Within DFT-PBEsol, HfCuGe₂ (P4/nmm, No. 129) is found to have a cell volume per atom of 15.9 A^3/atom. Within r2SCAN+rVV10, a (100) slab of AuAsTe (C2/m, No. 12) (11.8 Å thick) is found to have a work function φ of 4.79 eV. Ga substituting for In in SrLa2InN (P2/m) (1 in 6) was studied in r2SCAN+SOC, where its N(E) within ~0.4 eV of EF equals 0.501 states/eV per atom. Within DFT (r2SCAN), P substituting for Bi in Sc2Zr2BiAs (I4mm) (1 in 5) is found to have a lattice parameter a of 4.062 angstrom, a unit-cell edge length c of 15.63 angstrom, an average of the 9 shortest interatomic distances from the doping site of 2.828 angstrom and a volume change per atom of -2.536 %. Within DFT (r2SCAN), a (100) slab of LaRu₂Si₂N (I4/mmm, No. 139) (8.1 Å thick) is found to have a mean NN distance of 2.083 angstrom, a distance between the top and bottom atomic planes of the slab of 6.202 angstrom and a separation of the closest pair of atoms of 1.750 angstrom. A neutral vacant In site in InGa₂Al₃P₆ (P3m1, No. 156) (simulation box of 48 atoms) was studied in PBEsol+SOC (remark: doubtful), where its M_tot per cell equals 1.011 Bohr magnetons. Within HSEsol, the (100) surface of BaAg2BiAs (P4/nmm) (9.4 Å film) is found to have a N(E) within ~0.2 eV of EF of 0.265 states/eV per atom. Within hybrid DFT (HSE06), KScSe₂ (R3m, No. 160) is found to have a lattice parameter a of 3.978 angstrom, a unit-cell edge length c of 23.05 angstrom, a ρ of 3.818 g/cm3, a mean NN distance of 2.867 angstrom and a separation of the closest pair of atoms of 2.735 angstrom. A (11-20) slab of Co₂Pt₂Ni₃ (R3m, No. 160) (5.2 Å thick) was studied in DFT-PBEsol (remark: doubtful: the cell isn't fully relaxed), where its E_surf equals 2.40 J/m². Within PET-OMat-S (machine-learned potential), CsSnBi (P6₃mc, No. 186) is found to have a formation enthalpy of -0.28 eV atom⁻¹. Within WC, a (100) slab of PbTi₂O₅ (Pmmn, No. 59) (9.3 Å thick) is found to have an electron affinity χ of 2.68 eV. A (001) slab of CaMgF₄ (thickness t ≈ 8 Å (ordered-cell indices), Cl substitution at the outermost F sites) was studied in hybrid DFT (HSE06), where its theoretical electronic band gap equals 6.53 eV. Within SOGGA, an As dopant on a Se site (site 3 of 3) in Zr₂TiSe₃Te₃ (P3m1, No. 156) (1 out of 12) (remark: doubtful: it includes the strain energy of another functional's geometry) is found to have a ΔE_sub of 1.59 eV. A (10-10) slab of Sc₆RhAs₂ (P-62m, No. 189) (12.7 Å thick) was studied in r2SCAN+SOC, where its N(E) within ~0.2 eV of EF equals 1.018 states/eV per atom. La₃MnInS₇ (P6₃, No. 173) was studied in MACE-MPA-0 (machine-learned potential) (remark: not the ground state), where its cell volume per atom equals 24.2 A^3/atom. Within optB88-vdW, Bi substituting for Pt in Rb2PtTe2 (C2/m) (1 in 7) (remark: doubtful: it includes the strain energy of another functional's geometry) is found to have a ΔE_sub of 0.70 eV. Within BEEF-vdW, a neutral La vacancy (site 1 of 2) in La8Ge5As (I-4) (28-atom cell, from the pure elements) (remark: doubtful: it includes the strain energy of another functional's geometry) is found to have a defect formation energy of 2.51 eV. Within DFT-PBEsol, a neutral vacant Pb site in PbOsO₃ (I4₁/amd, No. 141) (40-atom simulation cell, with respect to the elemental phases) is found to have a defect formation energy of 0.76 eV. Within DFT (r2SCAN), a neutral vacant Cs site (6-fold site) in Cs₃CoH₆ (Fm-3m, No. 225) (30-atom simulation cell, with respect to the elemental phases) is found to have a defect formation energy of 1.43 eV. A (0001) slab of CrAl₃ (P6₃/mmc, No. 194) (6.8 Å thick) was studied in WC, where its N(E) within ~0.2 eV of EF equals 0.698 states/eV per atom, its near-EF spin polarization equals -9.74 % and its largest atomic spin magnetic moment equals 2.217 Bohr magnetons. The (11-20) surface of FrOsF6 (R-3) (12.1 Å film) was studied in DFT (r2SCAN), where its electron affinity χ equals 5.26 eV. Within HISS, an isolated sheet of lithium hafnium chloride (Li₂HfCl₆) (R-3, No. 148) (number of layers: 1) is found to have an E_vac − E_VBM of 9.69 eV. Within DFT-PBEsol, the (101) surface of Nb2Pt (I4/mcm) (10.0 Å film) is found to have an E_surf of 2.63 J/m². Within PET-OMat-S (machine-learned potential), MnFe2Ni (R-3m) is found to have an arithmetic mean of the Voigt and Reuss shear moduli of 87.98 GPa, a Hill-averaged Young's modulus of 194.9 GPa, a single-crystal elastic constant C11 of 230.2 GPa, a single-crystal elastic constant C12 of 28.48 GPa, a single-crystal elastic constant C13 of -13.40 GPa and a single-crystal elastic constant C33 of 281.9 GPa. Within SCAN+rVV10, Bi substituting for Sb in MgCuSb (Pnma) (1 in 16) (remark: doubtful: it includes the strain energy of another functional's geometry) is found to have a ΔE_sub of 0.46 eV. A neutral O vacancy (4-fold site) in BiFeAl2O6 (R3) (40-atom cell) was studied in DFT (r2SCAN) (remark: not the ground state), where its M_tot per cell equals 18 Bohr magnetons and its largest atomic spin magnetic moment equals 3.927 Bohr magnetons. A Mn dopant on an Al site in NbRu₂Al (Fm-3m, No. 225) (1 out of 8) was studied in DFT (r2SCAN), where its N(E) within ~0.4 eV of EF equals 0.245 states/eV per atom, its near-EF spin polarization equals 24.67 %, its M_tot per cell equals 4.516 Bohr magnetons and its largest atomic spin magnetic moment equals 3.994 Bohr magnetons. Within DFT-PBEsol, ordered FeSi₀.₂₅Ge₀.₇₅ (R3, No. 146) is found to have a total magnetic moment per atom of 0.49 Bohr magnetons per atom. Within HSE06+D3(BJ), Ga2Se5 (C2/m) is found to have a hole effective mass mh* harmonically averaged over directions of 0.349 m₀, an arithmetic mean of the Voigt and Reuss shear moduli of 19.77 GPa, a Hill-averaged Young's modulus of 48.03 GPa and a Poisson's ratio (Voigt–Reuss–Hill average) of 0.215. Within vdW-DF3-opt1, the (11-20) surface of Ti4GaGeN2 (P-6m2) (7.5 Å film) (remark: doubtful: it includes the strain energy of another functional's geometry) is found to have an E_surf of 2.30 J/m². A (100) slab of PdNi₂ (Immm, No. 71) (5.2 Å thick) was studied in MEAM (force field), where its E_surf equals 1.82 J/m². Within r2SCAN+SOC, a neutral vacant Na site in Na₂TlPS₄ (I-42m, No. 121) (32-atom simulation cell, with respect to the elemental phases) (remark: doubtful: it includes the strain energy of another functional's geometry) is found to have a defect formation energy of 3.26 eV.